A substitutional Ir impurity at the Ti site (Ir_Ti) in tetragonal barium titanate was studied in HSE06 (remark: the perfect host is probably unstable at 0 K), where its distance between Ir and its nearest neighbor O in the 0 charge state equals 1.99 Å, its Ir displacement from the ideal lattice site, charge state 0 equals 0.15 Å, its distance between Ir and its nearest neighbor O in the -1 charge state equals 2.07 Å and its Ir displacement from the ideal lattice site, charge state -1 equals 0.16 Å.
A substitutional Cu impurity at the Zn site (Cu_Zn) in orthorhombic MgZnO2 in #26 (ordered alloy) was studied in r²SCAN (remark: the spin is unsure), where its unpaired-electron count n_unp at a net charge of +1 equals 2, its unpaired-electron count n_unp at a net charge of 0 equals 1, its unpaired-electron count n_unp at a net charge of -1 equals 0.0, its m_loc(Cu), q = +1, PAW-sphere projection equals 0.90 μ_B and its m_loc(Cu), q = 0, PAW-sphere projection equals 0.68 μ_B.